monoclinic sodium tungstate (C2/c, #15), gap: G0W0
functional: the Bethe-Salpeter equation (on r2SCAN's bands, from G0W0's gap)
calculated optical gap (first bright exciton, based on the G₀W₀ band gap): 4.79 eV

orthorhombic Be(OH)F (Pna2_1, #33), gap: G0W0
functional: the Bethe-Salpeter equation (on r2SCAN's bands, from G0W0's gap)
calculated optical gap (first bright exciton, based on the G₀W₀ band gap): 9.90 eV

rhombohedral BaCaNH (R3m, #160), gap: G0W0
functional: the Bethe-Salpeter equation (on r2SCAN's bands, from G0W0's gap)
calculated optical gap (first bright exciton, based on the G₀W₀ band gap): 2.47 eV

trigonal Li2TiBr6 (P-31m, #162), gap: G0W0
functional: the Bethe-Salpeter equation (on r2SCAN's bands, from G0W0's gap)
calculated optical gap (first bright exciton, based on the G₀W₀ band gap): 2.52 eV

SrCaNCl (R3m), gap: G0W0
functional: the Bethe-Salpeter equation (on r2SCAN's bands, from G0W0's gap)
calculated optical gap (first bright exciton, based on the G₀W₀ band gap): 3.24 eV

orthorhombic P4O7S (Pmc2_1, #26), gap: G0W0
functional: the Bethe-Salpeter equation (on r2SCAN's bands, from G0W0's gap)
calculated optical gap (first bright exciton, based on the G₀W₀ band gap): 5.39 eV

rhombohedral LuSbO3 (R-3, #148), gap: G0W0
functional: the Bethe-Salpeter equation (on r2SCAN's bands, from G0W0's gap)
calculated optical gap (first bright exciton, based on the G₀W₀ band gap): 4.97 eV

monoclinic ZnZrNb2O8 (P2, #3)
functional: the Bethe-Salpeter equation (on r2SCAN's bands, from G0W0's gap)
calculated optical gap (first bright exciton, based on the G₀W₀ band gap): 4.45 eV

trigonal KP2N3F2 (P321, #150), gap: G0W0
functional: the Bethe-Salpeter equation (on r2SCAN's bands, from G0W0's gap)
calculated optical gap (first bright exciton, based on the G₀W₀ band gap): 6.70 eV

trigonal Mg2Zn2Ta2O9 (P-3c1, #165), gap: G0W0
functional: the Bethe-Salpeter equation (on r2SCAN's bands, from G0W0's gap)
calculated optical gap (first bright exciton, based on the G₀W₀ band gap): 5.16 eV

orthorhombic In2Al2Si3O10 (Fdd2, #43), gap: G0W0
functional: the Bethe-Salpeter equation (on r2SCAN's bands, from G0W0's gap)
calculated optical gap (first bright exciton, based on the G₀W₀ band gap): 5.06 eV

Na2TaNbO6 (R3), gap: G0W0
functional: the Bethe-Salpeter equation (on r2SCAN's bands, from G0W0's gap)
calculated optical gap (first bright exciton, based on the G₀W₀ band gap): 5.17 eV

CaSiN2 (I-42d), gap: G0W0
functional: the Bethe-Salpeter equation (on r2SCAN's bands, from G0W0's gap)
calculated optical gap (first bright exciton, based on the G₀W₀ band gap): 5.80 eV

Li2GeSiO4 (Cm), gap: G0W0
functional: the Bethe-Salpeter equation (on r2SCAN's bands, from G0W0's gap)
calculated optical gap (first bright exciton, based on the G₀W₀ band gap): 5.44 eV

orthorhombic potassium difluorophosphate (Pnma, #62), gap: G0W0
functional: the Bethe-Salpeter equation (on r2SCAN's bands, from G0W0's gap)
calculated optical gap (first bright exciton, based on the G₀W₀ band gap): 7.96 eV

hexagonal CsKLi12S7 (P-6, #174), gap: G0W0
functional: the Bethe-Salpeter equation (on r2SCAN's bands, from G0W0's gap)
calculated optical gap (first bright exciton, based on the G₀W₀ band gap): 5.49 eV

orthorhombic lithium borohydride (Pnma, #62), gap: G0W0
functional: the Bethe-Salpeter equation (on r2SCAN's bands, from G0W0's gap)
calculated optical gap (first bright exciton, based on the G₀W₀ band gap): 8.82 eV

monoclinic Mg2GeS2Cl2 (P2_1/m, #11), gap: G0W0
functional: the Bethe-Salpeter equation (on r2SCAN's bands, from G0W0's gap)
calculated optical gap (first bright exciton, based on the G₀W₀ band gap): 2.51 eV

rhombohedral RbTaB6O12 (R-3c, #167), gap: G0W0
functional: the Bethe-Salpeter equation (on r2SCAN's bands, from G0W0's gap)
calculated optical gap (first bright exciton, based on the G₀W₀ band gap): 5.86 eV

monoclinic KH4ClF4 (P2, #3), gap: G0W0
functional: the Bethe-Salpeter equation (on r2SCAN's bands, from G0W0's gap)
calculated optical gap (first bright exciton, based on the G₀W₀ band gap): 8.16 eV

trigonal K2Sb2B2O7 (P-3m1, #164), gap: G0W0
functional: the Bethe-Salpeter equation (on r2SCAN's bands, from G0W0's gap)
calculated optical gap (first bright exciton, based on the G₀W₀ band gap): 4.42 eV

monoclinic lithium azide (C2/m, #12), gap: G0W0
functional: the Bethe-Salpeter equation (on r2SCAN's bands, from G0W0's gap)
calculated optical gap (first bright exciton, based on the G₀W₀ band gap): 6.93 eV

Na2Sb2B2O7 (P-3m1), gap: G0W0
functional: the Bethe-Salpeter equation (on r2SCAN's bands, from G0W0's gap)
calculated optical gap (first bright exciton, based on the G₀W₀ band gap): 4.34 eV

scheelite-type silver perrhenate
functional: the Bethe-Salpeter equation (on r2SCAN's bands, from G0W0's gap)
calculated optical gap (first bright exciton, based on the G₀W₀ band gap): 3.68 eV

Na3LiW2O8 (P1), gap: G0W0
functional: the Bethe-Salpeter equation (on r2SCAN's bands, from G0W0's gap)
calculated optical gap (first bright exciton, based on the G₀W₀ band gap): 4.70 eV

δ-aluminum oxyhydroxide (Pmn2_1, #31), gap: G0W0
functional: the Bethe-Salpeter equation (on r2SCAN's bands, from G0W0's gap)
calculated optical gap (first bright exciton, based on the G₀W₀ band gap): 8.94 eV